First-principles data

## Al1 S5 Sc1 Sr2 [Cmc21], Sc 2p core-level photoemission, reference: scandium, in space group 194
r2SCAN meta-GGA results
BE relative to the VBM: 399.32 eV
XPS binding energy shift: 1.02 eV
initial-state contribution to the core-level shift: -0.50 eV
final-state contribution to the core-level shift: 1.52 eV

## K2SiP2 [Ibam], at 300 K
r²SCAN+rVV10 results
median phonon group velocity (heat-carrying modes, minimum-κ direction): 1.6 km s⁻¹
median relaxation time τ of the heat carriers in the most thermally resistive direction: 4.7 ps

## Mn$_{5}$CrO$_{8}$ (manganese chromium oxide) [C2/m], T = 600 K
r²SCAN+U results
lattice contribution to the thermal conductivity: 6.0 W m-1 K-1
isotope-pure lattice thermal conductivity (LTC): 6.0 W m-1 K-1
phonon thermal conductivity for a grain size of 100 nm: 4.5 W m-1 K-1
phononic thermal diffusivity: 1.7 mm²/s
isochoric heat capacity Cv: 3.47 MJ/(m³ K)
heat-capacity-weighted anharmonic phonon linewidth as a percentage of frequency: 3.4

## Sr$_{2}$Hf$_{7}$O$_{16}$ (strontium hafnium oxide) [R$\bar{3}$]
r2SCAN meta-GGA results
average second-order on-site IFC of Sr atoms: 132 N/m
average second-order on-site IFC of Hf atoms: 366 N/m
average second-order on-site IFC of O atoms: 215 N/m